Sc3PdAl12 (P4/mmm) by r2SCAN meta-GGA -> stiffness matrix element C11 192 GPa, stiffness matrix element C12 50.5 GPa, stiffness matrix element C13 55.5 GPa, stiffness matrix element C33 188 GPa, stiffness matrix element C44 76.7 GPa, stiffness matrix element C66 72.5 GPa
Hf4AuC3 (P63/mmc) by r2SCAN meta-GGA -> stiffness matrix element C11 390 GPa, stiffness matrix element C12 103 GPa, stiffness matrix element C13 117 GPa, stiffness matrix element C33 300 GPa, stiffness matrix element C44 68.6 GPa
C20H20Cl2N2O4 (P-1) by r²SCAN+rVV10 -> stiffness matrix element C11 24.5 GPa, stiffness matrix element C12 11.3 GPa, stiffness matrix element C13 14.9 GPa, stiffness matrix element C22 19.6 GPa, stiffness matrix element C23 9.4 GPa, stiffness matrix element C33 22.2 GPa
Zr3NbO (Pm-3m) by r2SCAN meta-GGA -> stiffness matrix element C11 209 GPa, stiffness matrix element C12 120 GPa, stiffness matrix element C44 83.4 GPa